| Crystal | Case | Functional | Remark | Result |
|---|---|---|---|---|
| Ge(100)-(2×1) with one OH and one H coadsorbed on each dimer in a non-alternating arrangement along the row | N atom (in C4H13N2Si; bonded to 2 C and Si; accepting an H bond from O) of the adsorbed product of the step O-H* + SiH(NMe2)3 → O-SiH(NMe2)2* + HNMe2, coverage 0.78 per nm² | r²SCAN ΔSCF on r²SCAN+rVV10 geometries | not checked against measurements; the product may have lower forms | E_B(N 1s) − E_B(N 1s, N bonded to 2 C and Si in gas-phase SiH(NMe2)3) -0.26 eV; initial-state contribution to ΔE_B(N 1s), referenced to the N site with one Si and 2 C neighbors in HSi[N(CH3)2]3(g) 1.01 eV; final-state component of the N 1s XPS shift relative to N with 2 C and Si neighbors in gaseous tris(dimethylamino)silane -1.27 eV |
| unpassivated silicon (100) in the p(2×2) tilted-dimer structure | N atom (in C4H10N; bonded to 2 C, and to Si of the surface) of reacted Ta(NtBu)(NEt2)3 (split into C12H29N3Ta (on Si) and C4H10N (on Si)), coverage 0.42 per nm² | r²SCAN ΔSCF on r²SCAN+rVV10 geometries | not checked against measurements; other products may be lower | core-level nitrogen 1s binding-energy shift relative to N bonded to 2 C and Ta in gaseous Ta(NtBu)(NEt2)3 -0.10 eV; initial-state part of the N 1s shift (relative to N bonded to 2 C and Ta in gaseous Ta(NtBu)(NEt2)3) 1.10 eV; final-state (screening) part of the N 1s shift (relative to N bonded to 2 C and Ta in gaseous Ta(NtBu)(NEt2)3) -1.20 eV |
| gaseous methylhydrazine (MeNHNH2) | N atom (bonded to H, N and C), isolated molecule | all-electron r²SCAN ΔSCF on r²SCAN+rVV10 geometries | - | ΔBE(N 1s) vs. gas-phase NH3 (reference N bonded to 3 H) 0.19 eV |
| bare MgO(100) | N atom (bonded to 2 C and Sn) of intact adsorbed Sn(NMe2)4, coverage 0.71 per nm² | HSE06 ΔSCF on r²SCAN+rVV10 geometries | not checked against measurements | N 1s core-electron binding energy shift (ΔCEBE) relative to N attached to 2 C and one Sn in gaseous Sn(N(CH3)2)4 -1.26 eV |